- Tb3Rh2Pd2In (space group #123): a learned potential, quasi-harmonic to first order, on a structure that the potential relaxed and DFT didn't αL (directional avg., 300 K, ML potential) 11.7 ppm/°C, average linear CTE (300–1000 K, MLIP) 11.9 ppm/°C, thermodynamic Grüneisen parameter at 300 K computed with a machine-learned interatomic potential 1.89, thermal pressure coefficient αK_T at 300 K (MLIP) 3.94 MPa/K, linear thermal expansion coefficient along the a axis at 300 K from a machine-learning potential 11.4 ppm/°C, coefficient of thermal expansion in the b direction at 300 K calculated with a machine learning interatomic potential 11.4 ppm/°C